Calculated properties

[r²SCAN with half a core hole] amorphous indium gallium zinc oxide with an atomic ratio of In:Ga:Zn = 1:4:1, O atom (neighbours Ga at 1.83 Å (which has 4 O), Ga at 1.90 Å (4 O), Zn at 2.00 Å (4 O); 2.4 Å from the defect) at an O vacancy (charge +2; the missing O was bonded to 2 Ga and 1 Zn; nearest metals Ga at 2.3 Å, Zn at 2.4 Å, Ga at 2.6 Å, Ga at 3.5 Å and Ga at 3.6 Å) (remark: such values missed their lab check; a learned potential made the glass): O K-edge NEXAFS onset shift referenced to the same atom without the defect = 0.14 eV, E_centroid(with defect) − E_centroid(without defect) for the same atom's O K-edge absorption = -0.20 eV
[r²SCAN with half a core hole] a-GaZnO (Ga:Zn = 2:1), O atom (of a hydroxyl; neighbours Ga at 1.92 Å (which has 4 O), Ga at 1.94 Å (5 O); H at 0.990 Å; 0.99 Å from the defect) at interstitial H (charge +1; as a hydroxyl; nearest metals Ga at 2.4 Å, Ga at 2.4 Å, Ga at 2.6 Å, Ga at 2.9 Å and Ga at 2.9 Å) (remark: such values missed their lab check; a learned potential made the glass; includes a lasting rearrangement of the glass): O K-edge NEXAFS onset shift referenced to the same atom without the defect = 1.85 eV, E_centroid(with defect) − E_centroid(without defect) for the same atom's O K-edge absorption = 1.33 eV